{"compound": "InGaSe2", "space_group": "P63mc", "system": "under -1.5% of biaxial strain in the (0001) plane", "method": "PBE+D3(BJ)", "unit-cell edge length a [angstrom]": 3.831, "length of lattice vector c [angstrom]": 16.52}
{"compound": "PdSeS", "space_group": "P21/c", "system": "sulfur-site arsenic (AsS), 1 in 8", "method": "r2SCAN+rVV10", "unit-cell edge length a [angstrom]": 5.708, "b [angstrom]": 5.785, "length of lattice vector c [angstrom]": 7.169, "mean distance between the dopant and its 3 nearest neighbours [angstrom]": 2.391, "relative change in volume per atom [%]": -3.988}
{"compound": "GaAs", "space_group": "Cmc21", "system": "under +1% of biaxial strain in the (10-10) plane", "method": "GGA-PBEsol", "unit-cell edge length a [angstrom]": 4.028, "b [angstrom]": 6.870, "length of lattice vector c [angstrom]": 6.640}
{"compound": "NiFe", "space_group": "R-3m", "method": "GGA-PBEsol", "unit-cell edge length a [angstrom]": 2.474, "length of lattice vector c [angstrom]": 12.20, "density [g cm⁻³]": 8.820, "average nearest-neighbor distance ⟨d_NN⟩ [angstrom]": 2.474, "shortest interatomic distance d_min [angstrom]": 2.474, "observed": "NiFe (tetrataenite, P4/mmm): density 8.28 g/cm³"}
{"compound": "CdSn5S6", "space_group": "Pm", "system": "Al substituting for Sn (site 3 of 5), 1 in 10", "method": "rVV10", "unit-cell edge length a [angstrom]": 6.055, "b [angstrom]": 4.039, "length of lattice vector c [angstrom]": 12.23, "mean distance between the dopant and its 3 nearest neighbours [angstrom]": 2.313, "relative change in volume per atom [%]": -1.500}
{"compound": "α-Ca", "method": "GGA-PBE", "unit-cell edge length a [angstrom]": 5.527, "density [g cm⁻³]": 1.576, "average nearest-neighbor distance ⟨d_NN⟩ [angstrom]": 3.909, "avg. distance from Ca to its 12 NNs [angstrom]": 3.909, "observed": "a = 5.58 Å, density 1.55 g/cm³ (fc cubic, 293 K)"}
{"compound": "In2AlN3", "space_group": "P3m1", "system": "aluminum-site mercury (HgAl), 1 in 4", "method": "GGA-PBEsol", "unit-cell edge length a [angstrom]": 3.429, "length of lattice vector c [angstrom]": 8.395, "mean distance between the dopant and its 4 nearest neighbours [angstrom]": 2.288, "relative change in volume per atom [%]": 3.501}
{"compound": "Ga2NP", "space_group": "P3m1", "method": "r²SCAN", "unit-cell edge length a [angstrom]": 3.526, "length of lattice vector c [angstrom]": 11.59}
{"compound": "Na5Cl3Br2", "space_group": "C2/m", "method": "GGA-PBEsol", "unit-cell edge length a [angstrom]": 12.79, "b [angstrom]": 5.739, "length of lattice vector c [angstrom]": 9.050, "density [g cm⁻³]": 2.692, "average nearest-neighbor distance ⟨d_NN⟩ [angstrom]": 2.805, "lattice angle β of the conventional cell [°]": 134.9}
{"compound": "MgIn2S4", "space_group": "I41/amd", "system": "sulfur-site arsenic (AsS), 1 in 16", "method": "GGA-PBEsol", "unit-cell edge length a [angstrom]": 7.585, "length of lattice vector c [angstrom]": 10.90, "mean distance between the dopant and its 4 nearest neighbours [angstrom]": 2.665, "relative change in volume per atom [%]": 1.059}
{"compound": "CrTiN2", "space_group": "P4/mmm", "method": "GGA-PBE", "unit-cell edge length a [angstrom]": 2.976, "length of lattice vector c [angstrom]": 4.181}
{"compound": "NbWS3Se", "space_group": "P3m1", "method": "PBE+D3(BJ)", "unit-cell edge length a [angstrom]": 3.259, "length of lattice vector c [angstrom]": 12.13}
{"compound": "Ti2Si3C5", "space_group": "R3m", "method": "GGA-PBEsol", "unit-cell edge length a [angstrom]": 3.163, "length of lattice vector c [angstrom]": 39.29}
{"compound": "TiSb2", "space_group": "I4/mcm", "system": "titanium-site magnesium (MgTi), 1 in 8", "method": "r²SCAN", "unit-cell edge length a [angstrom]": 6.729, "length of lattice vector c [angstrom]": 5.865, "mean distance between the dopant and its 10 nearest neighbours [angstrom]": 3.030, "relative change in volume per atom [%]": 1.952}
{"compound": "ScInGa2O6", "space_group": "P-3m1", "method": "GGA-PBEsol", "unit-cell edge length a [angstrom]": 3.311, "length of lattice vector c [angstrom]": 11.88}
{"compound": "L12 NbCo3", "space_group": "Pm-3m", "method": "GGA-PBEsol", "unit-cell edge length a [angstrom]": 3.591, "density [g cm⁻³]": 9.675, "average nearest-neighbor distance ⟨d_NN⟩ [angstrom]": 2.539, "shortest interatomic distance d_min [angstrom]": 2.539}